DFT results

Compound; System; Theory; Remark; Isotropic ⁶⁹Ga hyperfine coupling [MHz]; Principal ⁶⁹Ga hyperfine value (smallest in size) [MHz]; Principal ⁶⁹Ga hyperfine value (middle in size) [MHz]; Principal ⁶⁹Ga hyperfine value (largest in size) [MHz]
amorphous Ga-Zn-O with Ga:Zn = 5:1; "Ga atom (neighbours O at 1.79, 1.79 and 1.83 Å; nearest metal Ga at 2.73 Å; 1.98 Å from the defect) at an O vacancy with one H 2.2 Å away (charge 0; as H on metal; the missing O was bonded to 2 Ga and 1 Zn; the metals nearest to the vacant site are Ga at 1.8 Å, Ga at 2.0 Å, Zn at 2.4 Å, Ga at 3.1 Å and Ga at 3.1 Å)"; HSE06 on r2SCAN geometries; "not checked against measurements; a learned potential made the glass; this method's Ga and In couplings were 30 to 70% too small in two measured radicals; the isotropic part lacks core polarization; this form is never the stable one in HSE06"; 524; 463; 466; 643
a-In–Ga–Zn–O with cation ratio In:Ga:Zn = 5:1:6; "Ga atom (neighbours O at 1.81, 1.89 and 1.89 Å; H at 1.62 Å; nearest metal In at 3.04 Å; 1.62 Å from the defect) at an O vacancy holding one H (charge 0; as H on metal; the missing O was bonded to 1 In, 1 Ga and 1 Zn; nearest metals Ga at 2.0 Å, In at 2.1 Å, Zn at 2.5 Å, Zn at 3.3 Å and Zn at 3.7 Å)"; LAK on r2SCAN geometries; "not checked against measurements; a learned potential made the glass; it may ionize in a larger cell; the isotropic part lacks core polarization; this form is never the stable one in HSE06"; 166; 153; 156; 191
Ga2O3 in the amorphous phase; "Ga atom (neighbours O at 1.86, 1.88, 1.91, 2.02 and 2.06 Å; nearest metal Ga at 2.90 Å; 4.49 Å from the defect) at an O vacancy with one H 2.9 Å away (charge 0; as H on metal; the missing O was bonded to 3 Ga; the metals nearest to the vacant site are Ga at 1.4 Å, Ga at 1.8 Å, Ga at 2.6 Å, Ga at 3.4 Å and Ga at 3.5 Å)"; HSE06 on r2SCAN geometries; "not checked against measurements; a learned potential made the glass; this method's Ga and In couplings were 30 to 70% too small in two measured radicals; the isotropic part lacks core polarization; this form is never the stable one in HSE06"; 31.7; 28.1; 28.8; 38.1